DFT results

Ca2Ru3O8 in C2/m, (110) surface, 5.0 Å thick film by HSE06 hybrid DFT => magnetic moment 0.15 μB/atom